First-principles data

## monoclinic Ga2O3, fluorine atom occupying an oxygen lattice site adjacent to a vacancy on the gallium sublattice, with the Ga site 4-coordinated by O (⟨d⟩ = 1.84 Å) and the O site 3-coordinated by Ga (⟨d⟩ = 1.91 Å), net spin moment 1 μ_B at q = -1, 0 μ_B at q = -2, q = -1 metastable
DD-r2SCAN results
remark: the host also self-traps holes; such barriers missed their lab check, and real ones can be far lower
hole capture barrier from Marcus theory (initial charge state -2): 0.16 eV

## 4H-SiC, silicon-on-carbon antisite adjacent to an oxygen interstitial defect, C site with quasi-cubic stacking, spin magnetic moments of 0 μB in the +2 charge state and 1 μB in the +1 charge state, with the +2 state in a metastable atomic configuration
HISS results
remark: one charge is never the lowest (negative U); other motions may carry the capture; the carrier moves to other atoms on the way, and a lower barrier may exist; such barriers missed their lab check, and real ones can be far lower
Marcus-theory energy barrier to electron capture, initial charge +2: 0.06 eV